Relaxed structures from a DFT study of interstitial H near the interface of SiO2 on the polar faces of 4H-SiC (model 3)

They can include metastable forms and reference structures, such as a clean host or a free molecule. Learned potentials proposed many of the starting structures, and made any amorphous part.

A periodic cell (C91H9O62Si119, net moment 1 μB), relaxed in HSE06:
281
Lattice="11.0972 0 0 -0.4268 11.089 0 -0.2774 0.1456 26.3739" pbc="T T T"
C 4.132 4.5 0.635
C 3.334 7.505 0.593
C 0.056 0.071 0.733
C 8.044 0.822 0.701
C 5.043 1.553 0.744
C 7.149 3.794 0.701
C 5.526 9.695 0.742
C 1.976 2.201 0.779
C 10.15 3.037 0.755
C 1.177 5.241 0.765
C 9.307 5.983 0.823
C 6.332 6.736 0.793
C 0.387 8.185 0.821
C 2.438 10.433 0.847
C 8.498 8.97 1.018
Si 9.791 1.286 1.291
Si 6.75 2.056 1.344
Si 3.728 2.767 1.284
Si 5.86 5.006 1.331
Si 2.891 5.76 1.282
Si 5.046 7.973 1.335
Si 4.205 10.917 1.327
Si 0.747 3.519 1.365
Si 8.865 4.263 1.354
Si -0.087 6.474 1.385
Si 8.042 7.218 1.398
Si 2.073 8.675 1.389
Si 10.239 9.45 1.357
Si 7.202 10.209 1.406
Si 1.638 0.555 1.635
C 9.748 1.29 3.214
C 6.742 2.042 3.228
C 3.735 2.776 3.2
C 8.869 4.248 3.243
C 5.871 4.995 3.219
C 2.903 5.749 3.193
C 5.03 7.961 3.226
C 4.18 10.909 3.232
C 0.764 3.515 3.253
C -0.081 6.473 3.268
C 8.025 7.209 3.283
C 2.068 8.682 3.275
C 10.19 9.438 3.271
C 7.178 10.191 3.281
C 1.626 0.555 3.424
Si 5.449 3.272 3.846
Si 2.473 4.021 3.849
Si 6.313 0.319 3.877
Si 3.354 1.063 3.911
Si 0.326 1.807 3.922
Si 8.457 2.521 3.858
Si 10.58 4.752 3.88
Si 7.588 5.48 3.871
Si 4.6 6.234 3.852
Si 1.627 6.961 3.883
Si 9.739 7.711 3.89
Si 6.744 8.448 3.875
Si 3.762 9.187 3.887
Si 0.78 9.895 3.947
Si 8.9 10.664 3.885
C 5.456 3.268 5.741
C 2.477 4.015 5.75
C 4.602 6.23 5.747
C 6.314 0.309 5.766
C 3.34 1.058 5.792
C 0.336 1.8 5.8
C 8.453 2.52 5.754
C 10.587 4.752 5.771
C 7.591 5.481 5.761
C 1.627 6.965 5.775
C 9.737 7.71 5.782
C 6.737 8.441 5.764
C 3.755 9.187 5.777
C 0.775 9.912 5.824
C 8.888 10.658 5.778
Si 1.623 0.563 6.418
Si 9.729 1.294 6.399
Si 6.738 2.034 6.369
Si 3.754 2.786 6.386
Si 0.772 3.526 6.399
Si 8.879 4.252 6.375
Si 5.879 4.995 6.369
Si 2.902 5.735 6.389
Si -0.08 6.479 6.399
Si 8.024 7.211 6.38
Si 5.03 7.949 6.388
Si 2.055 8.682 6.422
Si 10.16 9.426 6.425
Si 7.174 10.162 6.385
Si 4.185 10.907 6.402
C 6.735 2.028 8.249
C 1.618 0.563 8.312
C 9.732 1.288 8.273
C 3.747 2.782 8.265
C 0.776 3.522 8.286
C 8.887 4.255 8.253
C 5.875 4.994 8.251
C 2.896 5.735 8.277
C -0.076 6.486 8.287
C 8.03 7.213 8.262
C 5.024 7.945 8.273
C 2.048 8.687 8.31
C 10.161 9.43 8.315
C 7.173 10.151 8.271
C 4.176 10.903 8.281
Si 7.17 3.761 8.847
Si -0.094 0.067 8.945
Si 8.024 0.791 8.876
Si 5.017 1.546 8.887
Si 2.054 2.292 8.932
Si 10.161 3.01 8.887
Si 4.164 4.498 8.899
Si 1.192 5.248 8.919
Si 9.315 5.988 8.888
Si 6.323 6.722 8.874
Si 3.319 7.45 8.93
Si 8.458 8.925 8.931
Si 5.46 9.67 8.895
Si 2.471 10.412 8.932
Si 0.344 8.206 8.958
C 8.016 0.777 10.747
C 7.174 3.76 10.707
C 6.33 6.724 10.747
C 5.005 1.543 10.77
C 2.057 2.298 10.839
C 10.161 2.997 10.764
C 4.153 4.498 10.788
C 1.181 5.25 10.813
C 9.331 5.991 10.769
C 3.308 7.444 10.835
C 8.468 8.914 10.842
C 5.456 9.663 10.775
C 2.468 10.416 10.826
C -0.102 0.074 10.855
C 0.349 8.219 10.877
Si 6.733 2.027 11.295
Si 8.893 4.254 11.312
Si 5.886 4.993 11.301
Si 9.679 1.3 11.441
Si 0.749 3.525 11.419
Si 8.036 7.165 11.434
Si 5.035 7.932 11.382
Si 7.167 10.147 11.396
Si 4.185 10.899 11.408
Si 1.619 0.57 11.452
Si 3.772 2.788 11.48
Si 2.873 5.712 11.469
Si -0.077 6.486 11.47
Si 2.062 8.707 11.503
Si 10.161 9.446 11.525
C 6.726 2.001 13.105
C 8.918 4.265 13.13
C 5.865 4.998 13.113
C 5.041 7.897 13.245
C 1.619 0.603 13.335
C 0.717 3.532 13.298
C 7.153 10.116 13.271
C 4.206 10.889 13.296
C 9.621 1.311 13.37
C 2.859 5.691 13.414
C -0.055 6.498 13.39
C 8.041 7.113 13.351
C 2.095 8.736 13.438
C 3.807 2.793 13.459
C 10.167 9.471 13.484
Si 6.34 0.338 13.794
Si 4.626 6.158 13.809
Si 6.754 8.352 13.83
Si 3.374 1.033 13.933
Si 0.25 1.811 13.851
Si 8.292 2.668 13.86
Si 5.661 3.316 13.888
Si 10.519 4.772 13.896
Si 7.545 5.277 13.869
Si 2.4 3.93 14.035
Si 1.654 7.013 14.039
Si 9.721 7.693 14.013
Si 3.874 9.161 13.976
Si 8.789 10.667 14.01
Si 0.818 10.007 14.076
C 7.176 3.748 15.094
O 6.474 0.544 15.414
O 4.779 5.993 15.411
O 0.108 1.894 15.463
O 10.203 4.833 15.528
H 9.694 7.66 15.495
O 6.737 8.214 15.45
O 3.437 0.837 15.556
O 4.259 9.091 15.608
O 8.471 10.662 15.646
O 2.068 3.661 15.67
O 1.758 7.229 15.678
O 1.015 10.263 15.723
H 7.174 3.741 16.177
Si 1.038 2.676 16.519
Si 5.584 8.66 16.489
Si 7.121 11.055 16.476
Si 2.398 0.181 16.608
Si 4.657 5.975 16.997
Si 10.512 4.895 17.112
Si 1.832 6.802 17.238
O 1.725 1.476 17.337
O 6.316 9.879 17.276
O 7.927 1.119 17.527
O 0.045 3.462 17.521
O 5.281 4.562 17.465
O 0.546 5.932 17.494
O 3.142 5.923 17.497
O 5.289 7.406 17.479
O 2.687 10.533 17.841
O 9.326 5.455 18.069
O 1.791 7.858 18.465
O 6.901 3.15 18.908
Si 7.554 1.675 18.974
Si 5.54 4.016 18.96
Si 9.571 6.285 19.468
O 10.471 7.653 19.467
Si 2.566 10.508 19.454
O 4.347 3.127 19.59
O 6.513 0.686 19.732
O 8.915 1.763 19.846
O 5.691 5.398 19.759
Si 0.877 8.209 19.768
O 8.089 6.697 19.939
O 3.844 9.61 19.924
O 1.147 9.813 19.889
O 3.012 0.902 20.117
O 10.324 5.253 20.477
Si 6.636 6.398 20.574
O 5.878 7.826 20.642
Si 3.763 2.179 20.774
Si 4.779 8.934 21.064
O 1.315 7.627 21.237
Si 6.234 0.631 21.335
Si 8.971 1.822 21.453
O 4.973 1.579 21.677
O 2.813 3.068 21.743
O 5.557 10.18 21.777
O 9.293 3.312 21.941
O 6.916 5.467 21.898
O 7.551 1.273 22.035
Si 10.251 4.606 21.95
O 10.121 0.877 22.065
O 2.762 5.71 22.135
O 3.783 8.156 22.052
Si 2.465 7.292 22.334
O 0.608 4.26 22.551
Si 2.232 4.272 22.656
O 9.471 5.652 22.916
O 8.919 9.7 23.05
Si 7.874 5.882 23.122
O 7.61 7.466 23.1
Si 9.557 11.13 23.425
O 2.122 7.634 23.924
Si 8.21 8.62 24.016
O -0.076 11.129 24.105
O 2.69 4.169 24.221
H 10.147 7.692 24.389
O 7.494 5.188 24.522
O 9.002 0.629 24.554
O 6.279 0.202 24.737
O 7.428 2.567 24.691
O 5.234 3.919 24.686
O 4.318 8.944 24.673
O 4.15 6.311 24.766
O 9.41 8.003 24.922
O 6.991 9.075 24.956
Si 3.92 4.741 25.136
Si 3.332 7.694 25.07
Si 7.6 1.057 25.223
Si 6.76 3.923 25.226
Si 5.552 9.781 25.299
Si 0.872 0.435 25.574
O 1.407 2 25.747
O 1.791 10.583 25.802
H 4.762 1.676 26.022
H 9.904 3.213 26.033
H 0.845 5.371 26.041
H 9.028 6.149 26.106
H 6.097 6.88 26.074
H 0.145 8.339 26.106

A periodic cell (C91H9O62Si119, charge -1), relaxed in HSE06:
281
Lattice="11.0972 0 0 -0.4268 11.089 0 -0.2774 0.1456 26.3739" pbc="T T T"
C 4.111 4.467 0.609
C 3.277 7.46 0.583
C 0.018 0.03 0.74
C 8.01 0.762 0.695
C 5.013 1.505 0.726
C 10.114 2.996 0.742
C 7.117 3.724 0.727
C 5.501 9.629 0.699
C 1.939 2.159 0.752
C 1.142 5.201 0.752
C 9.278 5.958 0.821
C 6.307 6.688 0.784
C 0.325 8.147 0.781
C 8.474 8.92 0.835
C 2.402 10.392 0.836
Si 3.698 2.73 1.246
Si 9.753 1.246 1.277
Si 6.72 1.997 1.342
Si 0.712 3.478 1.343
Si 8.832 4.227 1.337
Si 5.836 4.957 1.316
Si 2.859 5.719 1.26
Si 5.006 7.922 1.305
Si 4.178 10.862 1.295
Si -0.118 6.436 1.374
Si 8.014 7.19 1.388
Si 2.022 8.634 1.36
Si 10.188 9.411 1.357
Si 7.177 10.141 1.37
Si 1.606 0.518 1.619
C 9.716 1.258 3.205
C 6.712 1.999 3.225
C 3.705 2.743 3.174
C 0.733 3.482 3.237
C 8.842 4.219 3.232
C 5.842 4.961 3.209
C 2.873 5.714 3.179
C 4.996 7.924 3.207
C 7.152 10.143 3.249
C 4.153 10.87 3.209
C -0.109 6.443 3.259
C 7.996 7.184 3.267
C 2.026 8.647 3.254
C 10.154 9.404 3.258
C 1.597 0.525 3.411
Si 8.427 2.491 3.844
Si 5.42 3.238 3.828
Si 2.445 3.987 3.83
Si 4.57 6.2 3.835
Si 6.288 0.275 3.856
Si 3.328 1.03 3.887
Si 0.296 1.777 3.906
Si 10.551 4.721 3.866
Si 7.56 5.453 3.854
Si 1.598 6.928 3.868
Si 9.709 7.679 3.88
Si 6.71 8.414 3.859
Si 3.727 9.151 3.861
Si 0.745 9.864 3.929
Si 8.866 10.632 3.868
C 6.288 0.28 5.749
C 8.425 2.499 5.742
C 5.428 3.244 5.727
C 2.449 3.991 5.735
C 7.563 5.459 5.748
C 4.573 6.206 5.734
C 3.315 1.034 5.774
C 0.308 1.778 5.787
C 10.56 4.73 5.76
C 1.6 6.94 5.763
C 9.709 7.685 5.773
C 6.707 8.416 5.752
C 3.725 9.162 5.758
C 0.745 9.888 5.81
C 8.858 10.635 5.764
Si 1.597 0.541 6.401
Si 9.702 1.273 6.384
Si 6.711 2.011 6.352
Si 3.727 2.764 6.37
Si 0.746 3.505 6.386
Si 8.852 4.232 6.362
Si 5.851 4.973 6.354
Si 2.875 5.712 6.377
Si -0.107 6.456 6.39
Si 7.996 7.189 6.37
Si 5 7.926 6.374
Si 2.026 8.66 6.408
Si 10.131 9.404 6.412
Si 7.145 10.137 6.373
Si 4.158 10.883 6.384
C 6.709 2.015 8.233
C 8.862 4.244 8.242
C 5.849 4.981 8.239
C 1.593 0.55 8.296
C 9.706 1.276 8.259
C 3.72 2.769 8.251
C 0.75 3.51 8.276
C 2.87 5.721 8.267
C -0.1 6.472 8.28
C 8.004 7.198 8.253
C 4.997 7.93 8.261
C 2.023 8.671 8.298
C 10.134 9.415 8.303
C 7.147 10.136 8.259
C 4.15 10.888 8.265
Si 7.146 3.752 8.836
Si 10.978 0.054 8.931
Si 7.998 0.779 8.861
Si 4.991 1.535 8.87
Si 2.028 2.28 8.92
Si 10.136 3.001 8.877
Si 4.14 4.487 8.889
Si 1.169 5.237 8.916
Si 9.29 5.977 8.884
Si 6.297 6.71 8.868
Si 3.294 7.436 8.924
Si 0.318 8.193 8.949
Si 8.432 8.912 8.922
Si 5.433 9.655 8.884
Si 2.445 10.4 8.917
C 7.992 0.774 10.729
C 4.981 1.542 10.749
C 7.153 3.762 10.696
C 6.307 6.721 10.743
C 10.97 0.07 10.838
C 2.031 2.296 10.826
C 10.137 2.998 10.754
C 4.132 4.495 10.779
C 1.165 5.249 10.815
C 9.309 5.989 10.768
C 3.286 7.439 10.832
C 8.444 8.909 10.832
C 5.43 9.655 10.766
C 2.442 10.413 10.809
C 0.325 8.214 10.868
Si 6.71 2.029 11.273
Si 8.871 4.254 11.314
Si 5.862 4.992 11.301
Si 1.592 0.568 11.436
Si 9.654 1.3 11.425
Si 0.725 3.526 11.416
Si 8.012 7.163 11.437
Si 5.012 7.924 11.39
Si 7.143 10.145 11.382
Si 4.16 10.9 11.386
Si 3.748 2.787 11.467
Si 2.861 5.71 11.481
Si -0.096 6.484 11.474
Si 2.039 8.705 11.494
Si 10.137 9.444 11.515
C 6.704 2.015 13.077
C 8.9 4.272 13.135
C 5.844 5.003 13.112
C 1.591 0.61 13.315
C 9.598 1.319 13.345
C 0.693 3.542 13.295
C 5.019 7.896 13.26
C 7.13 10.128 13.252
C 4.182 10.905 13.264
C 3.783 2.8 13.44
C 2.856 5.694 13.436
C -0.07 6.506 13.394
C 8.016 7.12 13.359
C 2.074 8.743 13.424
C 10.143 9.478 13.47
Si 6.317 0.355 13.765
Si 0.224 1.819 13.839
Si 6.731 8.371 13.836
Si 3.347 1.044 13.908
Si 8.267 2.672 13.851
Si 5.638 3.318 13.876
Si 10.497 4.784 13.919
Si 7.521 5.277 13.874
Si 4.627 6.154 13.871
Si 2.376 3.933 14.039
Si 1.648 7.019 14.046
Si 9.702 7.702 14.014
Si 3.852 9.186 13.955
Si 8.767 10.681 13.991
Si 0.796 10.014 14.061
C 7.146 3.743 15.091
O 6.46 0.6 15.373
O 0.062 1.909 15.447
O 3.402 0.868 15.526
O 4.865 5.944 15.471
H 9.68 7.682 15.494
O 6.711 8.292 15.456
O 10.179 4.87 15.551
O 4.242 9.198 15.572
O 8.455 10.707 15.619
O 2.035 3.655 15.663
O 1.795 7.236 15.673
O 0.994 10.275 15.699
H 7.14 3.741 16.175
Si 7.119 11.154 16.449
Si 0.991 2.682 16.515
Si 5.556 8.791 16.479
Si 2.379 0.197 16.584
Si 10.508 4.931 17.149
Si 4.739 6.072 17.08
Si 1.89 6.788 17.234
O 1.679 1.474 17.315
O 6.305 9.999 17.256
O 7.945 1.263 17.432
O -0.002 3.464 17.517
O 0.619 5.896 17.471
O 3.198 5.895 17.475
O 5.196 7.579 17.457
O 5.564 4.908 17.793
O 2.704 10.565 17.791
O 9.374 5.52 18.135
O 1.847 7.882 18.415
Si 7.658 1.747 18.935
O 7.131 3.265 18.995
Si 5.822 4.211 19.246
O 10.548 7.693 19.433
Si 2.592 10.579 19.412
Si 9.581 6.371 19.546
O 6.574 0.751 19.615
O 4.586 3.201 19.596
Si 0.94 8.262 19.722
O 9.046 1.611 19.766
O 1.165 9.878 19.822
O 3.815 9.653 19.888
O 3.101 1.004 20.005
O 8.148 6.891 19.987
O 5.666 7.729 20.24
O 6.021 5.321 20.351
O 10.315 5.352 20.584
Si 3.945 2.21 20.705
Si 4.811 8.887 20.927
Si 6.833 6.688 20.967
Si 6.324 0.586 21.216
O 1.403 7.67 21.168
Si 9.087 1.691 21.377
O 5.078 1.514 21.624
O 5.632 10.143 21.603
O 3.084 3.091 21.734
O 9.469 3.175 21.813
O 7.639 1.204 21.942
Si 10.417 4.468 21.928
O 3.84 8.202 22.041
O 10.145 0.687 22.059
O 2.838 5.734 22.085
O 7.524 5.623 22.16
O 6.945 7.934 22.166
O 0.822 4.04 22.285
Si 2.528 7.314 22.278
Si 2.385 4.262 22.57
O 8.852 9.54 23.087
O 9.923 5.274 23.23
Si 7.713 8.444 23.441
Si 9.486 10.962 23.425
Si 8.403 5.76 23.469
O 2.087 7.586 23.86
O 8.565 7.243 24.098
O -0.155 10.988 24.138
O 2.748 4.183 24.172
O 8.934 0.512 24.537
O 6.684 8.891 24.621
O 6.209 0.144 24.741
O 7.325 2.445 24.684
O 5.304 4.026 24.659
O 7.786 4.947 24.711
O 4.066 9.036 24.692
O 4.141 6.355 24.78
Si 3.231 7.686 25.044
Si 3.948 4.771 25.104
Si 7.548 0.958 25.213
Si 5.424 9.718 25.216
Si 6.791 3.836 25.252
Si 0.813 0.378 25.564
O 1.348 1.951 25.724
O 1.744 10.548 25.8
H 4.752 1.631 26.003
H 9.865 3.18 26.019
H 0.803 5.34 26.029
H 9.003 6.154 26.106
H 6.087 6.845 26.064
H 0.049 8.276 26.057
H 8.205 9.039 26.119

A periodic cell (C91H8O62Si119), relaxed in r2SCAN:
280
Lattice="11.0972 0 0 -0.4268 11.089 0 -0.2774 0.1456 26.3739" pbc="T T T"
C 4.108 4.462 0.589
C 3.287 7.458 0.552
C 0.019 0.034 0.695
C 8.012 0.765 0.66
C 5.008 1.502 0.696
C 1.937 2.157 0.721
C 10.112 2.995 0.705
C 7.111 3.72 0.697
C 1.141 5.2 0.718
C 0.329 8.135 0.732
C 5.493 9.634 0.691
C 9.28 5.95 0.787
C 6.292 6.681 0.758
C 2.404 10.386 0.816
C 8.455 8.919 1.069
Si 9.751 1.247 1.248
Si 3.696 2.728 1.221
Si 2.858 5.714 1.234
Si 6.712 2 1.314
Si 0.709 3.477 1.309
Si 8.826 4.215 1.306
Si 5.826 4.943 1.296
Si -0.118 6.428 1.345
Si 5 7.921 1.292
Si 2.03 8.627 1.326
Si 10.23 9.422 1.289
Si 4.17 10.868 1.278
Si 7.992 7.136 1.356
Si 7.132 10.185 1.36
Si 1.607 0.518 1.584
C 9.711 1.256 3.178
C 6.704 1.997 3.199
C 3.697 2.739 3.153
C 0.727 3.48 3.207
C 8.836 4.214 3.204
C 5.833 4.956 3.188
C 2.866 5.711 3.156
C -0.116 6.44 3.23
C 4.989 7.921 3.189
C 2.019 8.642 3.223
C 10.127 9.393 3.23
C 4.143 10.87 3.192
C 7.988 7.184 3.257
C 7.146 10.141 3.254
C 1.588 0.522 3.377
Si 6.266 0.287 3.848
Si 8.42 2.488 3.828
Si 5.409 3.234 3.815
Si 2.437 3.984 3.814
Si 10.547 4.716 3.847
Si 7.547 5.43 3.839
Si 4.56 6.195 3.824
Si 3.719 9.149 3.848
Si 3.317 1.03 3.873
Si 0.291 1.777 3.888
Si 1.593 6.923 3.852
Si 9.706 7.666 3.866
Si 6.693 8.409 3.853
Si 0.752 9.865 3.901
Si 8.859 10.64 3.858
C 6.28 0.279 5.738
C 8.418 2.498 5.726
C 5.419 3.242 5.713
C 2.441 3.989 5.72
C 10.553 4.728 5.742
C 7.556 5.46 5.732
C 4.564 6.204 5.721
C 1.59 6.938 5.747
C 6.699 8.415 5.742
C 3.714 9.159 5.744
C 3.304 1.032 5.758
C 0.3 1.777 5.768
C 9.7 7.683 5.757
C 0.731 9.885 5.784
C 8.851 10.634 5.751
Si 6.704 2.013 6.349
Si 5.84 4.971 6.35
Si 1.586 0.543 6.393
Si 9.695 1.276 6.379
Si 3.717 2.762 6.365
Si 0.738 3.504 6.38
Si 8.848 4.23 6.356
Si 2.865 5.709 6.372
Si -0.113 6.451 6.385
Si 7.987 7.186 6.368
Si 4.987 7.923 6.371
Si 2.016 8.655 6.399
Si 10.123 9.403 6.407
Si 7.136 10.138 6.371
Si 4.145 10.881 6.38
C 6.701 2.015 8.227
C 3.711 2.769 8.244
C 8.852 4.244 8.235
C 5.842 4.981 8.232
C 7.995 7.198 8.249
C 1.582 0.548 8.286
C 9.697 1.276 8.252
C 0.74 3.51 8.268
C 2.861 5.72 8.261
C -0.111 6.47 8.274
C 4.988 7.929 8.255
C 2.011 8.672 8.288
C 10.125 9.414 8.295
C 7.138 10.136 8.254
C 4.141 10.887 8.258
Si 7.137 3.752 8.84
Si 10.968 0.054 8.932
Si 7.989 0.781 8.865
Si 4.982 1.535 8.872
Si 2.018 2.281 8.92
Si 10.127 3.001 8.88
Si 4.13 4.487 8.891
Si 1.16 5.236 8.919
Si 9.28 5.976 8.889
Si 6.287 6.71 8.873
Si 3.284 7.436 8.925
Si 8.423 8.912 8.925
Si 5.423 9.655 8.887
Si 2.435 10.4 8.917
Si 0.308 8.192 8.95
C 7.981 0.776 10.732
C 7.143 3.763 10.7
C 6.296 6.721 10.748
C 10.96 0.07 10.839
C 4.972 1.543 10.75
C 2.019 2.297 10.827
C 10.126 3 10.757
C 4.124 4.496 10.78
C 1.155 5.249 10.818
C 9.298 5.989 10.774
C 3.277 7.44 10.832
C 8.433 8.911 10.835
C 5.421 9.656 10.768
C 2.431 10.414 10.808
C 0.314 8.214 10.87
Si 6.7 2.031 11.286
Si 8.861 4.255 11.33
Si 5.853 4.993 11.317
Si 1.581 0.569 11.447
Si 9.645 1.3 11.435
Si 0.714 3.527 11.43
Si 5.001 7.926 11.403
Si 7.132 10.147 11.394
Si 4.149 10.902 11.393
Si 3.738 2.788 11.473
Si 2.853 5.711 11.49
Si -0.106 6.484 11.487
Si 8.001 7.166 11.45
Si 2.028 8.706 11.501
Si 10.127 9.445 11.526
C 6.695 2.019 13.091
C 5.835 5.005 13.128
C 8.888 4.274 13.153
C 1.58 0.61 13.325
C 0.682 3.543 13.309
C 5.007 7.9 13.274
C 7.118 10.132 13.263
C 4.169 10.908 13.268
C 9.591 1.319 13.354
C 3.768 2.802 13.444
C 2.85 5.696 13.446
C -0.08 6.506 13.41
C 8.005 7.129 13.375
C 2.061 8.744 13.43
C 10.132 9.48 13.484
Si 6.302 0.357 13.777
Si 3.337 1.047 13.918
Si 0.214 1.82 13.86
Si 8.259 2.672 13.873
Si 5.625 3.319 13.897
Si 10.485 4.785 13.944
Si 7.511 5.282 13.899
Si 4.619 6.157 13.893
Si 6.718 8.377 13.86
Si 9.694 7.706 14.035
Si 3.837 9.19 13.969
Si 8.755 10.684 14.009
Si 2.366 3.936 14.056
Si 1.643 7.02 14.059
Si 0.787 10.015 14.078
C 7.134 3.742 15.118
O 6.431 0.601 15.384
O 3.397 0.88 15.536
O 0.051 1.912 15.469
O 4.867 5.948 15.495
H 9.674 7.685 15.516
O 6.687 8.303 15.481
O 10.162 4.87 15.578
O 4.217 9.214 15.586
O 8.435 10.719 15.637
O 2.027 3.659 15.682
O 1.813 7.234 15.683
O 0.996 10.272 15.716
H 7.131 3.738 16.203
Si 0.984 2.683 16.542
Si 5.529 8.809 16.506
Si 7.095 11.171 16.466
Si 2.384 0.198 16.6
Si 4.736 6.078 17.109
Si 10.497 4.939 17.181
Si 1.9 6.78 17.246
O 1.675 1.47 17.337
O 6.282 10.018 17.283
O 7.914 1.3 17.43
O -0.004 3.472 17.546
O 0.605 5.919 17.48
O 3.193 5.861 17.491
O 5.153 7.6 17.485
O 5.595 4.948 17.842
O 2.735 10.568 17.794
O 9.373 5.525 18.189
O 1.883 7.887 18.42
Si 7.66 1.766 18.946
O 7.159 3.294 19.049
Si 5.845 4.241 19.293
O 10.569 7.719 19.427
Si 2.634 10.588 19.418
O 6.581 0.763 19.635
O 4.613 3.222 19.629
Si 9.593 6.408 19.583
Si 0.966 8.272 19.719
O 9.062 1.598 19.752
O 1.21 9.885 19.838
O 3.873 9.674 19.889
O 3.142 1.012 20.013
O 8.172 6.965 20.036
O 5.753 7.779 20.261
O 6.026 5.345 20.419
Si 3.982 2.212 20.727
O 10.325 5.415 20.654
Si 4.851 8.904 20.939
Si 6.862 6.702 21.013
Si 6.353 0.589 21.24
O 1.413 7.659 21.165
Si 9.116 1.689 21.36
O 5.673 10.145 21.648
O 5.112 1.518 21.659
O 3.118 3.075 21.769
O 9.481 3.177 21.791
O 10.186 0.688 22.037
O 7.68 1.197 21.96
Si 10.43 4.464 21.95
O 3.861 8.197 22.023
O 7.672 5.622 22.126
O 2.867 5.724 22.083
O 0.84 4.02 22.254
Si 2.551 7.306 22.256
O 6.833 7.847 22.353
Si 2.394 4.255 22.563
O 8.808 9.546 23.03
O 9.967 5.177 23.33
Si 9.497 10.943 23.383
Si 8.468 5.755 23.485
Si 7.745 8.421 23.512
O 2.119 7.586 23.848
O 8.687 7.246 24.099
O -0.142 10.924 24.104
O 2.716 4.187 24.18
O 8.98 0.509 24.526
O 5.279 3.957 24.64
O 7.377 2.461 24.656
O 7.711 5.015 24.705
O 4.172 8.984 24.655
O 5.821 11.215 24.695
O 4.18 6.328 24.762
O 6.846 8.9 24.81
Si 3.276 7.667 25.009
Si 3.944 4.748 25.082
Si 7.578 0.961 25.163
Si 6.781 3.835 25.217
Si 5.487 9.709 25.219
Si 0.83 0.364 25.508
O 1.352 1.943 25.672
O 1.762 10.534 25.761
H 4.743 1.625 25.972
H 9.862 3.177 25.98
H 0.802 5.341 25.992
H 6.077 6.829 26.038
H 0.069 8.256 26.006
H 9.003 6.147 26.072
